First-principles data

NbCs$_2$I$_2$Br$_4$ (space group No. 139) by r2SCAN+rVV10 → average Bader volume of Cs 38.0 Å³, average Bader volume of Nb 13.9 Å³, average Bader volume of I 46.1 Å³, average Bader volume of Br 37.8 Å³
CoP2O7 (space group P-1) by r2SCAN+U → average Bader volume of O 14.2 Å³
AsF2Mn (space group P2_1/m) by r2SCAN+U+rVV10 → average Bader volume of Mn 10.7 Å³, average Bader volume of As 31.6 Å³, average Bader volume of F 15.0 Å³
RuRb$_2$Cl$_6$ (space group No. 225) by r2SCAN+rVV10 → average Bader volume of Rb 26.1 Å³, average Bader volume of Ru 12.4 Å³, average Bader volume of Cl 28.5 Å³
CoPdPtAu (space group P4mm) by r²SCAN → average Bader volume of Co 10.1 Å³, average Bader volume of Pd 15.4 Å³, average Bader volume of Pt 16.9 Å³, average Bader volume of Au 17.0 Å³
Pt$_5$Co (space group No. 12) by r²SCAN → average Bader volume of Pt 15.8 Å³
PuNCl (space group No. 166) by r2SCAN+rVV10 → average Bader volume of Pu 17.2 Å³, average Bader volume of N 13.0 Å³, average Bader volume of Cl 28.9 Å³
OsCuYb$_2$O$_6$ (space group No. 12) by r2SCAN+U → average Bader volume of Yb 13.3 Å³, average Bader volume of Cu 10.0 Å³, average Bader volume of Os 10.7 Å³, average Bader volume of O 12.0 Å³